{"formula": "ordered Sr0.5Ca0.5Sb2O4", "sg": "Cm, No. 8", "xc": "rev-vdW-DF2", "cell volume per atom [Å³/atom]": 17.4}
{"formula": "Zr8Co2N", "sg": "C2/m, No. 12", "case": "ε_[010] = -1.2%, uniaxial", "xc": "GGA-PBEsol", "cell volume per atom [Å³/atom]": 18.2}
{"formula": "Hf2CrMn", "sg": "Fm-3m, No. 225", "case": "ε_[111] = -1%, uniaxial", "xc": "r²SCAN", "cell volume per atom [Å³/atom]": 16.6}
{"formula": "ordered CsSrAs0.5Sb0.5", "sg": "P4mm, No. 99", "xc": "DFT-LDA", "cell volume per atom [Å³/atom]": 40.9}
{"formula": "FePt6Ag", "sg": "P4/mmm", "xc": "SevenNet-l3i5 (machine-learned potential)", "cell volume per atom [Å³/atom]": 15.4}
{"formula": "MgP2", "sg": "Cmce, No. 64", "xc": "r²SCAN", "cell volume per atom [Å³/atom]": 18.7}
{"formula": "Pb5SnSe4Te2", "sg": "Pm, No. 6", "xc": "GGA-PBEsol", "cell volume per atom [Å³/atom]": 29.8}
{"formula": "Pb2RuTaO6", "sg": "P4/mmm, No. 123", "case": "at 15 GPa", "xc": "r²SCAN", "cell volume per atom [Å³/atom]": 12.1}